Simulation summary

PBEsol predicts that intermetallic Pd4Ni3Ga (I4/mmm) has a net magnetic moment μ of 0.31 μB per atom.
optB88-vdW gives intermetallic CrRuCo4Al2 (R-3m) a net magnetic moment μ of 0.95 μB per atom.
LDA gives CoNi3Se4 (cobalt nickel selenide) (P-43m) (-1.5% biaxial strain in the (110) plane) a net magnetic moment μ of 0.13 μB per atom.
r2SCAN gives Hf2Pt2Co2ZnGa (P-4m2) (+2.25% uniaxial strain along [110]) a net magnetic moment μ of 0.38 μB per atom.
PBEsol predicts that intermetallic MnRhCu6 (Fmmm) has a net magnetic moment μ of 0.53 μB per atom.
LDA predicts that Co4N (Pm-3m) (+2% uniaxial strain along [001]) has a net magnetic moment μ of 1.18 μB per atom.
LC-ωPBE gives C8H28F10N4O2Ti2 (P2_1/c) (remark: not the ground state) a net magnetic moment μ of 0.00 μB per atom.
r2SCAN predicts that LaMn2Si2C (P4/mmm) (spins ferromagnetic) has a net magnetic moment μ of 0.81 μB per atom.
PBEsol predicts that cubic perovskite SrVO3 (remark: doubtful) has a net magnetic moment μ of 0.05 μB per atom.
r2SCAN+D3(BJ)+SOC gives C10H24Cu2N4O8 (P-1) (at 2 GPa) (remark: not the ground state) a net magnetic moment μ of 0.04 μB per atom.
MVS gives Ni7CuN2 (nickel copper nitride) (P4/mmm) (on the lattice of Mn7CuN2) a net magnetic moment μ of 0.38 μB per atom.
PBEsol predicts that strontium iron tungstate (Sr2FeWO6) (Fm-3m) (spins alternating (111) planes) has a net magnetic moment μ of 0.00 μB per atom.
LDA (VWN) gives Fe5PdNi6 (Immm) a net magnetic moment μ of 1.42 μB per atom.
r2SCAN predicts that intermetallic MnIrPt6 (I4/mmm) (+2.4% biaxial strain in the (001) plane, other dimensions held) has a net magnetic moment μ of 0.00 μB per atom.
LDA gives Mg2Fe3In (R-3m) a net magnetic moment μ of 0.99 μB per atom.
BLYP gives intermetallic UPdBi2 (P4/nmm) a net magnetic moment μ of 0.00 μB per atom.